| Crystal | Space group | System | Method | Electron affinity χ [eV] |
|---|---|---|---|---|
| InAl2P3 | No. 156 | (11-20) slab, 8.0 Å thin film | WC | 4.19 |